Computed values

Within r²SCAN+rVV10, a wurtzite Al<sub>0.67</sub>Sc<sub>0.33</sub>N(0001) capacitor with short-circuited Pt(111) electrodes (8 cation planes thick, ordered alloy with zigzag chains of the rarer cation, fcc Pt strained to fit the film, single domain, with 1/3 O added for each outermost cation at its top interface, polarized away from the top interface, planes counted from the interface that the polarization points away from) (remark: not checked against measurements; an interface reacted) is found to have a polar cation–anion off-centring along the film normal in cation layer 7 of 0.53 Å and a polar cation–anion off-centring along the film normal in cation layer 8 of 0.58 Å.